| crystal | symmetry | case | functional | remark | result |
|---|---|---|---|---|---|
| α-alumina | - | F(O)–Mg(Al) complex, charge +1, spin 1/2, about C1 symmetry, nucleus: O with 4 Al at 1.86 to 2.01 Å, 2.62 Å from the atom with the most spin | r²SCAN on HSE06 geometries | HSE06, which gave the structure, may spread the hole too far | quadrupole coupling eQVzz/h of ¹⁷O 2.10 MHz; net spin on the atom (in its Voronoi cell) 0.038 electrons |
| zinc-blende BP | F-43m | Rh on B's site | HSE | not converged with the cell's size | zero phonon line (electron capture at charge +1) 1.15 eV |
| CCCHCHO adsorbed on the Ir(100) surface | - | - | rev-vdW-DF2 | - | net Bader charge on the adsorbate -0.87 e; work function change on adsorption (one adsorbate per 1.19 nm²) -0.37 eV; highest harmonic wavenumber of the adsorbate 3037 cm-1 |
| Al(CH3) adsorbed on Al/Co-terminated CoAl(110) precovered with 7.7 Al(CH3) per nm² | - | slab area 0.91 × 10⁻¹⁴ cm² per cell | rev-vdW-DF2 | - | shortest bond from adsorbate Al to surface Co 2.35 Å; shortest bond from adsorbate Al to surface Al 2.72 Å; Al-C bond length within the adsorbate 1.98 Å; C-H bond length within the adsorbate 1.10 Å |
| the aqueous cleavage of the W-O bond of WO2(OH)-OWO2OH (a cluster model of WO3) by acid hydrolysis with H3O⁺ | - | 4 further explicit waters, etchant at 1 mol/L, hydrolysis | B3LYP-D4/C-PCM | this method missed its lab check; the vibrations don't confirm a saddle; the metal has fewer neighbors than in many solids, so may react far more easily than its film; the metal may hold too few waters; ωB97M-V's barriers on metals are below measured ones; forms with a further bridge, which can be much lower, were left out | Gibbs energy rise at 25 °C (between the two points that set ωB97M-V's barrier) 39.2 kJ/mol |
| Ag interstitial in a-HfO2 | - | charge -1, Fermi level at the gap centre, ⟨lowest-energy site⟩ averaged over the simulation cells | DD-PBE0 on r²SCAN geometries | not checked against measurements; a learned potential made the glass; an electronic state is unsure; the glass settled further in some cells | solution energy (against a free Ag atom) 1.27 eV |
| O adatom on Si-precovered (14.8 per nm²), Si-terminated Mo3Si(110) | - | slab area 1.35 × 10⁻¹⁴ cm² per cell | rev-vdW-DF2 | the surface itself rearranges; the layer has a lower arrangement that the search missed | shortest bond from adsorbate O to surface Si 1.68 Å |
| WOF(ads) on Si-terminated t-WSi2(112) (O precoverage = 9.6 nm⁻²) | - | slab area 1.24 × 10⁻¹⁴ cm² per cell | rev-vdW-DF2 | the surface itself rearranges; the layer rearranges into a higher form than its reference, and a lower one may exist; the layer has a lower arrangement that the search missed; the search may have missed a lower arrangement of the layer; may include a further rebuilding of the surface | shortest bond from adsorbate W to surface W 2.47 Å; shortest bond from adsorbate W to surface Si 2.53 Å; shortest bond from adsorbate O to surface Si 1.73 Å; W-F bond length within the adsorbate 1.90 Å; W-O bond length within the adsorbate 1.86 Å |
| Cl-modified Al(111) (10.9 Cl nm⁻² added to the bare surface) | - | recoil ejection of AlCl2 from the surface, recoil group: whole AlCl2, direction: outward normal, Al-Cl bonds to surface: 2, depth of group's Al below highest atom: 1.96 Å, cell: 0.83 nm², temperature: 0 K | r²SCAN | this method missed its lab check on differences between elements' cohesive energies | frozen-atom removal energy (to take neutral AlCl2 far away with every atom frozen) 3.63 eV |
| RhSi (rhodium silicide) | Pnma, no. 62 | vanadium impurity atoms dissolved, Δμi ≤ 0 and vacancy E_f ≥ 0 as the only bounds on the rich limits, no limits from other compounds | r²SCAN | not checked against measurements | equilibrium activation energy of diffusion as an interstitial, from its most stable site (Rh-rich) 3.22 eV; equilibrium activation energy of diffusion as an interstitial, from its most stable site (Si-rich) 4.00 eV |
| Ir interstitial in a-Y2Si2O7 | - | charge q = +1, average of all cells | HSE06 on r²SCAN geometries | not checked against measurements; a learned potential made the glass; a lower path may be missing | barrier to migrate 10 Å from its lowest site 3.04 eV |
| SiH2I on the Ni/Si-terminated (111) surface of NiSi at an initial CH2CHCH2 coverage of 1.7 nm⁻² | - | slab area 1.16 × 10⁻¹⁴ cm² per cell | rev-vdW-DF2 | this method missed its lab check on clean surfaces | formation energy (against SiH4(g), HI(g) and H2(g)) -1.82 eV; change in adsorption energy from the clean surface (positive if weaker) 0.02 eV |
| In-Ga-Zn oxide (amorphous, 5:1:3 metal atomic ratio) | - | O atom (bonded to 1 In, 1 Ga and 2 Zn; 3.00 Å from the defect) at an O vacancy holding one H (charge -1; as H on metal; the missing O was bonded to 3 In and 1 Zn; nearest metals In at 1.6 Å, In at 2.0 Å, Zn at 2.1 Å, In at 2.7 Å and In at 3.4 Å) | LAK on r²SCAN geometries | such values missed their lab check; a learned potential made the glass; it may ionize in a larger cell; metals trap two of the electrons, and in HSE06 such forms are almost never as stable as charge +1 | quadrupole coupling C_Q of ¹⁷O -2.46 MHz |
| GaN (gallium nitride) | - | point defect Rh(i), charge +2, spin 1/2, about Cs symmetry, nucleus: N with 4 Ga at 1.95 to 2.02 Å and 1 Rh at 2.41 Å, 2.41 Å from the atom with the most spin | HSE | - | isotropic ¹⁴N hyperfine coupling a 44.4 MHz; axial ¹⁴N hyperfine coupling b (A∥ = a + 2b) 6.85 MHz; quadrupole coupling eQVzz/h of ¹⁴N -0.70 MHz; field-gradient asymmetry η 0.06; net spin on the atom (in its Voronoi cell) 0.138 electrons; net s spin on the atom (in its PAW sphere) 0.016 electrons |
| InAs (110) surface, no adsorbates | - | etch step *InF2 + F2(g) → *InF2-F + F (on 1 As and 1 In) (F2 splitting its F-F bond; once the site has reacted with 2 F2), periodic surface cell, 1.57 nm² in area | r²SCAN+rVV10 | not checked against measurements | adsorption energy before reaction (negative if bound) -0.20 eV; reaction energy (from the separated reactants to the product) -5.48 eV |
| non-crystalline In-Ga oxide of metal composition In:Ga = 1:2 | - | O atom (bonded to 3 Ga; 2.89 Å from the defect) at an O vacancy holding two H (charge +2; as one H on metal and a hydroxyl; the missing O was bonded to 3 Ga; nearest metals Ga at 2.0 Å, Ga at 2.1 Å, Ga at 2.3 Å, Ga at 2.8 Å and Ga at 3.1 Å) | r²SCAN | such values missed their lab check; a learned potential made the glass | quadrupole coupling C_Q of ¹⁷O 5.79 MHz; field-gradient asymmetry η 0.16 |
| the reaction N2O* → NO* + N* on Ru(0001) precovered with 2.0 CH2CHCHCH2 per nm² | - | 1.02 nm² cell | RPBE//rev-vdW-DF2 | not checked against measurements | reaction energy (each species adsorbed separately) -2.01 eV |
| amorphous SiO2 with 1.4 free OH per nm² | - | ligand transfer O* + COCl2 → O-COCl* + Cl*, which hands Cl to a top Si atom (originally bonded to 4 O), 1.45 nm² cell | HSE06-D3(BJ)//r²SCAN+rVV10 | not checked against measurements; one patch of a glass that a learned potential made; the site is in a strained three-membered ring; the surface is metastable, as it has a lower form | adsorption energy before reaction (negative if bound) -0.58 eV; reaction energy (from the separated reactants to the product) -1.56 eV; reaction energy (from the separated reactants to the product, at the best site found) -1.83 eV |
| Mg at the coincidence-site-lattice interface Ru(0001)/bcc Ta(110) | - | A = 0.76 nm² per solute, coincidence lattice of 6:5 surface meshes, azimuthal rotation 19.5°, Ta strained by 0.2% and -1.8% | r²SCAN | this method missed its lab check; an idealized interface, with no sites tried inside the Ta; the conductor would break within itself first | Rice-Wang change in the work of separation per solute atom (negative if embrittling) (solute on the Ta fracture surface) -0.84 eV; change in the work of separation per area (solute on the Ta fracture surface) -0.18 J/m² |
| gaseous Si(NEt2)(OMe)3 | - | name: (diethylamino)trimethoxysilane | G0W0@ωB97X-D3(BJ)//ωB97X-D3(BJ) | - | binding energy of occupied level 19 (counted from the highest, with levels of like energy grouped) 16.6 eV; binding energy of occupied level 20 (counted from the highest, with levels of like energy grouped) 16.7 eV; binding energy of occupied level 21 (counted from the highest, with levels of like energy grouped) 17.8 eV; binding energy of occupied level 22 (counted from the highest, with levels of like energy grouped) 19.3 eV |
| vacuum-separated ZrO2 (001) slab containing 6 cation layers and constructed from the monoclinic structure (space group P21/c) | - | (2×1) surface supercell, unpassivated, 2 Ga_Zr + 1 V_O per 54 Å², dopants in the top cation layer | PBEsol on r²SCAN+rVV10 geometries | not checked against measurements | solution energy (taking up β-Ga2O3 and giving off monoclinic ZrO2) 0.012 eV per Ga; change on doping in the vacuum-level step (face near the dopants minus far face) -0.01 eV |
| In-for-Al substitution at the Σ5 (310)[001] STGB of θ-CuAl2 | - | replacing the least crowded aluminum atom, one solute atom for every 0.91 nm² | r²SCAN | not checked against measurements | segregation energy from a substitutional site in bulk CuAl2 (negative if bound) -0.35 eV |
| the gas-phase dissociative electron attachment e⁻ + YCp2H → YCpH + Cp⁻ | - | - | r²SCAN-D4//ωB97X-D3(BJ) | not checked against measurements | thermochemical threshold energy at 0 K 2.74 eV |
| beta-Si3N4 | P63/m | C on Si's site next to Ti on Si's site, net spin 0 μB at charge -2 and 1 μB at charge -3, in a metastable form at charge -2 | HSE | it has rearranged away from the named sites | transition level above valence band (-2/-3) 4.49 eV; transition level below conduction band (-2/-3) 1.28 eV |
| silicon and cerium co-doped tetragonal-phase HfO2 (P42/nmc), at 3.12% and 3.12% of cation sites, respectively | - | unstressed, disorder represented by a single Hf30SiCeO64 quasirandom cell | r²SCAN | the same calculation in r2SCAN+rVV10 missed its lab check; the tetragonal cell is distorted, and is tetragonal only on average | mean static permittivity (at fixed strain) 28.3; lowest principal static permittivity (at fixed strain) 18.9; middle principal static permittivity (at fixed strain) 30.0; highest principal static permittivity (at fixed strain) 35.9 |
| self-trapped holes (a peroxide at charge +2) in amorphous In-Ga oxide (In:Ga = 1:5) | - | on atoms up to a few Å from a valence-band-edge O atom initially bound to Ga at 1.85 and 1.90 Å and to In at 2.23 Å | r²SCAN | a learned potential made the glass; not checked against measurements, and a related check on crystals missed; one site in one model | transition level below conduction band (+2/0) 2.00 eV; transition level above valence band (+2/0) 0.15 eV |
| freestanding (211)-oriented antipolar Pbca HfO2 thin film with a thickness of 5 cation layers | - | hkl in the 10.0 × 5.2 × 5.0 Å cell setting, 3 HF/89 Å² adsorbed on each face | r²SCAN+rVV10 | not checked against measurements; sensitive to the arrangement of H; the k-mesh can miss a band edge | ionisation energy (mean of both faces) 7.92 eV; electron affinity (mean of both faces) 3.14 eV; calculated band gap (counting any surface states) 4.78 eV |
| baddeleyite (zirconia) | - | point defect Fe(Zr), spin state with total moment 6 μB for defect charge +2 and 5 μB for defect charge +1 | DD-r²SCAN | - | mass-weighted displacement ΔQ between the charge states (+2/+1) 2.47 amu^½ Å; largest displacement of an atom between the charge states (+2/+1) 0.13 Å |
| non-crystalline Ga-Zn oxide of metal composition Ga:Zn = 2:1 | - | O atom (bonded to 2 Ga and 1 Zn; 3.02 Å from the defect) at an O vacancy holding one H (charge -1; as H on metal; the missing O was bonded to 3 Ga; nearest metals Ga at 1.7 Å, Ga at 1.8 Å, Ga at 2.2 Å, Zn at 2.9 Å and Ga at 3.1 Å) | HSE06 on r²SCAN geometries | such values missed their lab check; a learned potential made the glass; metals trap two of the electrons | quadrupole coupling C_Q of ¹⁷O 5.81 MHz |
| N on Si's site near the interface of pseudomorphic Si0.75Ge0.25 on Si(001) | - | depth 2.4 Å in Si0.75Ge0.25 from interface 1, 4 Si nearest neighbours | TASK | one site in one model; the same calculation in HSE06 missed its lab check | transition level above valence band of Si0.75Ge0.25 (0/-1) 0.51 eV |
| gaseous GaHF | - | name: fluorohydridogallium | binary-encounter-Bethe (BEB) theory on G0W0 levels//ωB97X-D3(BJ) | this method missed its lab check | peak total electron-impact ionization cross section 4.82 Å² |
| gaseous TiCl(NH3) | - | name: amminechlorotitanium | G0W0@ωB97X-D3(BJ)//ωB97X-D3(BJ) | not checked against measurements; a ground state's spin is unsure | binding energy of occupied level 7 (counted from the highest, with levels of like energy grouped) 22.3 eV; binding energy of occupied level 8 (counted from the highest, with levels of like energy grouped) 29.9 eV; binding energy of occupied level 9 (counted from the highest, with levels of like energy grouped) 39.4 eV |